Relaxed structures from a DFT study of the gas-phase oxidative addition Mo(CH2CHCH2)Cp(CO) + HCl → MoH(CH2CHCH2)CpCl(CO)

They can include metastable forms and fragments. Learned potentials proposed many of the starting structures.

A free molecule (9 C, 1 Cl, 11 H, 1 Mo and 1 O atoms, singlet), relaxed in ωB97X-D3(BJ):
23
pbc="F F F"
Mo -0.027 0.312 -0.108
C -0.861 -0.406 1.893
H -0.831 -1.472 2.134
H -1.84 0.074 1.958
C 0.317 0.347 2.094
H 1.243 -0.124 2.431
C 0.297 1.703 1.66
H -0.633 2.269 1.758
H 1.221 2.281 1.734
C 0.152 -0.507 -2.272
H 0.196 0.144 -3.144
C -1.029 -1.054 -1.711
H -2.045 -0.846 -2.041
C -0.667 -1.839 -0.587
H -1.358 -2.411 0.027
C 0.76 -1.768 -0.432
H 1.36 -2.297 0.306
C 1.26 -0.95 -1.493
H 2.307 -0.731 -1.691
C 0.321 2.13 -1.002
O 0.514 3.135 -1.494
Cl -2.26 1.446 -0.14
H 1.602 0.565 0.124

A free molecule (9 C, 1 Cl, 11 H, 1 Mo and 1 O atoms, singlet), relaxed in ωB97X-D3(BJ):
23
pbc="F F F"
Mo -0.256 0.308 -0.093
C 0.239 2.041 1.284
H -0.732 2.241 1.74
H 0.783 2.929 0.954
C 1.009 0.924 1.746
H 2.094 0.924 1.595
C 0.385 -0.266 2.114
H -0.611 -0.265 2.56
H 1.013 -1.144 2.287
C 0.832 -1.413 -1.051
H 1.903 -1.587 -0.966
C -0.193 -2.005 -0.251
H -0.046 -2.66 0.605
C -1.45 -1.614 -0.775
H -2.416 -1.85 -0.336
C -1.243 -0.764 -1.888
H -2.018 -0.299 -2.492
C 0.168 -0.647 -2.076
H 0.65 -0.123 -2.9
C 1.266 1.315 -0.886
O 2.116 1.912 -1.367
Cl -2.432 0.515 1.106
H -1.059 1.53 -0.912
